First-principles data

WC gives AgCuSc2 (P4/mmm) (remark: doubtful: it includes the strain energy of another functional's geometry) an energy of mixing ΔE_mix (reference states: ScAg and ScCu, both in space group Pm-3m) of 26.52 meV per atom.